When TaNiIrGa (I-4m2) is calculated with r2SCAN, the nearest neighbours (Ni–Ga) is 2.67 Å, the nearest neighbours (Ta–Ir) is 2.67 Å and the nearest neighbours (Ta–Ni) is 2.67 Å.
When La2Ga3Al2 (Cmcm) is calculated with r2SCAN, the nearest neighbours (Ga–Ga) is 2.47 Å, the nearest neighbours (Ga–Al) is 2.51 Å and the nearest neighbours (La–Ga) is 3.20 Å.
We ran r2SCAN+rVV10 on Na2Sc2ThTe6 (C2/m) and found that its nearest neighbours (Sc–Te) is 2.95 Å, its nearest neighbours (Th–Te) is 3.11 Å and its nearest neighbours (Na–Te) is 3.16 Å.
We ran r2SCAN+rVV10 on Rb2PdBi2 (Cmcm) and found that its nearest neighbours (Pd–Bi) is 2.75 Å, its nearest neighbours (Rb–Pd) is 3.32 Å and its nearest neighbours (Rb–Bi) is 3.70 Å.
When Y2Cu4Ga3Si (P-4m2) is calculated with r2SCAN, the nearest neighbours (Cu–Ga) is 2.39 Å, the nearest neighbours (Cu–Si) is 2.41 Å and the nearest neighbours (Y–Ga) is 3.10 Å.
When Pd5Cu7 (C2/m) is calculated with r2SCAN, the nearest neighbours (Pd–Cu) is 2.56 Å and the nearest neighbours (Cu–Cu) is 2.57 Å.
When C34H22N2S6 (P-1) is calculated with r2SCAN+rVV10, the nearest neighbours (C–H) is 1.08 Å, the nearest neighbours (C–N) is 1.36 Å, the nearest neighbours (C–C) is 1.37 Å and the nearest neighbours (C–S) is 1.64 Å.
We ran r2SCAN+rVV10 on ordered HgTe0.5Se0.5 (R3m) and found that its nearest neighbours (Hg–Se) is 2.65 Å and its nearest neighbours (Hg–Te) is 2.79 Å.
When Zn4NiSe5 (P1) is calculated with r2SCAN, the nearest neighbours (Ni–Se) is 2.39 Å and the nearest neighbours (Zn–Se) is 2.44 Å.
When Ca2Cu2Ga (C2/c) is calculated with r2SCAN, the nearest neighbours (Cu–Ga) is 2.53 Å and the nearest neighbours (Ca–Cu) is 2.98 Å.
When SrRhIrSi2 (I-4m2) is calculated with r2SCAN, the nearest neighbours (Ir–Si) is 2.39 Å, the nearest neighbours (Rh–Si) is 2.39 Å and the nearest neighbours (Sr–Si) is 3.24 Å.
We ran r2SCAN on Ca5Pb3 (P6_3/mcm) and found that its nearest neighbours (Ca–Pb) is 3.22 Å.
We ran r2SCAN+rVV10 on K2HgSnSb2 (P3m1) and found that its nearest neighbours (Hg–Sb) is 2.71 Å, its nearest neighbours (Sn–Sb) is 3.01 Å, its nearest neighbours (K–Sb) is 3.55 Å and its nearest neighbours (K–Sn) is 3.62 Å.
We ran r2SCAN on Li2GaH5 (I41/amd) and found that its nearest neighbours (Ga–H) is 1.58 Å and its nearest neighbours (Li–H) is 1.98 Å.
We ran r2SCAN on La2InAlO6 (P2_1/c) and found that its nearest neighbours (Al–O) is 1.92 Å, its nearest neighbours (In–O) is 2.15 Å and its nearest neighbours (La–O) is 2.40 Å.
We ran r2SCAN on Pd2TiIn (P6_3/mmc) and found that its nearest neighbours (Pd–Ti) is 2.63 Å and its nearest neighbours (Pd–In) is 2.77 Å.
We ran r2SCAN on YPd2Au6 (C2/m) and found that its nearest neighbours (Au–Au) is 2.86 Å, its nearest neighbours (Pd–Au) is 2.88 Å and its nearest neighbours (Y–Pd) is 2.91 Å.
When C8H7BrClNO (P2_1/c) is calculated with r2SCAN+rVV10, the nearest neighbours (H–N) is 1.02 Å, the nearest neighbours (C–H) is 1.08 Å, the nearest neighbours (C–O) is 1.23 Å, the nearest neighbours (C–C) is 1.39 Å, the nearest neighbours (C–Cl) is 1.73 Å and the nearest neighbours (C–Br) is 1.95 Å.
When CaCu (Cmcm) is calculated with r2SCAN, the nearest neighbours (Cu–Cu) is 2.45 Å and the nearest neighbours (Ca–Cu) is 2.99 Å.
We ran r2SCAN on Sr2Pt4Zn3Sn (P-4m2) and found that its nearest neighbours (Pt–Zn) is 2.53 Å, its nearest neighbours (Pt–Sn) is 2.64 Å and its nearest neighbours (Sr–Zn) is 3.29 Å.
We ran r2SCAN on Sc9Zr4In11 (Cmmm) and found that its nearest neighbours (Sc–Zr) is 2.98 Å, its nearest neighbours (In–In) is 3.07 Å and its nearest neighbours (Sc–In) is 3.12 Å.
We ran r2SCAN on Ti6FeAs2 (P-62m) and found that its nearest neighbours (Ti–Fe) is 2.40 Å and its nearest neighbours (Ti–As) is 2.67 Å.
When Mg3AuGa (C2/m) is calculated with r2SCAN, the nearest neighbours (Ga–Ga) is 2.56 Å and the nearest neighbours (Mg–Au) is 2.66 Å.
When RbNa2MnI6 (P1) is calculated with r2SCAN+U+rVV10, the nearest neighbours (Mn–I) is 2.73 Å, the nearest neighbours (Na–I) is 3.02 Å and the nearest neighbours (Rb–I) is 3.61 Å.
We ran r2SCAN on Ni13Au3 (Amm2) and found that its nearest neighbours (Ni–Ni) is 2.40 Å and its nearest neighbours (Ni–Au) is 2.52 Å.
We ran r2SCAN+U on K2Mn3(HPO3)4 (R-3m) and found that its nearest neighbours (H–P) is 1.40 Å, its nearest neighbours (P–O) is 1.53 Å, its nearest neighbours (Mn–O) is 2.12 Å and its nearest neighbours (K–O) is 2.86 Å.
When C12H10N2O5 (P-1) is calculated with r2SCAN+rVV10, the nearest neighbours (H–O) is 1.02 Å, the nearest neighbours (H–N) is 1.04 Å, the nearest neighbours (C–H) is 1.08 Å, the nearest neighbours (O–N) is 1.24 Å, the nearest neighbours (C–O) is 1.25 Å and the nearest neighbours (C–N) is 1.34 Å.
We ran r2SCAN on Sc5Ga2Bi2 (Cmce) and found that its nearest neighbours (Ga–Ga) is 2.72 Å, its nearest neighbours (Sc–Ga) is 2.83 Å and its nearest neighbours (Sc–Bi) is 3.03 Å.
We ran r2SCAN on Pd5Pt6Ga (Immm) and found that its nearest neighbours (Pd–Pt) is 2.72 Å, its nearest neighbours (Pt–Ga) is 2.73 Å and its nearest neighbours (Pd–Pd) is 2.75 Å.
We ran r2SCAN+rVV10 on Ba2MgSb2 (Ibam) and found that its nearest neighbours (Mg–Sb) is 2.87 Å and its nearest neighbours (Ba–Sb) is 3.53 Å.
When Sr2CaUAs4 (P2/m) is calculated with r2SCAN+rVV10, the nearest neighbours (U–As) is 2.73 Å, the nearest neighbours (Ca–As) is 2.97 Å and the nearest neighbours (Sr–As) is 3.07 Å.
When CaPdZn (P-62m) is calculated with r2SCAN, the nearest neighbours (Pd–Zn) is 2.67 Å and the nearest neighbours (Ca–Pd) is 2.93 Å.